Computed values

DFT (r2SCAN) run on Ga5Zn3La2 (Ibam, No. 72) finished: average imaginary part of the interband relative permittivity (800–2500 nm) = 38
DFT (r2SCAN) run on IrNi2MgC (P4/mmm, No. 123) finished: average imaginary part of the interband relative permittivity (800–2500 nm) = 27
DFT (r2SCAN) run on ZnCuFe (I4mm, No. 107) finished: average imaginary part of the interband relative permittivity (800–2500 nm) = 27
DFT (r2SCAN) run on La2Ge5 (Cmmm) finished: average imaginary part of the interband relative permittivity (800–2500 nm) = 40
DFT (r2SCAN) run on TiZnAl (P-6m2) finished: average imaginary part of the interband relative permittivity (800–2500 nm) = 29
r²SCAN+U run on CoSrO3 (R-3m, No. 166) finished: average imaginary part of the interband relative permittivity (800–2500 nm) = 14
DFT (r2SCAN) run on GaAu2Ag6 (C2/m, No. 12) finished: average imaginary part of the interband relative permittivity (800–2500 nm) = 31
DFT (r2SCAN) run on Mo2N (Pmmn, No. 59) finished: average imaginary part of the interband relative permittivity (800–2500 nm) = 25
DFT (r2SCAN) run on CoNbSi (Pnma, No. 62) finished: average imaginary part of the interband relative permittivity (800–2500 nm) = 37
DFT (r2SCAN) run on Zn2Ru4HfGe (P4/mmm, No. 123) finished: average imaginary part of the interband relative permittivity (800–2500 nm) = 34
DFT (r2SCAN) run on Ga3CaGe (Cm, No. 8) finished: average imaginary part of the interband relative permittivity (800–2500 nm) = 27
DFT (r2SCAN) run on RhSn3 (Cmce) finished: average imaginary part of the interband relative permittivity (800–2500 nm) = 40
DFT (r2SCAN) run on Au4SrAs2 (P42/mnm, No. 136) finished: average imaginary part of the interband relative permittivity (800–2500 nm) = 23
DFT (r2SCAN) run on AuMo2Ta3 (P4/mmm, No. 123) finished: average imaginary part of the interband relative permittivity (800–2500 nm) = 34
DFT (r2SCAN) run on GaPd6Sc (Cmmm, No. 65) finished: average imaginary part of the interband relative permittivity (800–2500 nm) = 35
DFT (r2SCAN) run on PtCa2Si2 (C2/m, No. 12) finished: average imaginary part of the interband relative permittivity (800–2500 nm) = 18